{"compound": "CaZnGa", "space_group": "#194", "method": "PET-OMAD-S (machine-learned potential)", "average volume per atom [Å3/atom]": 20}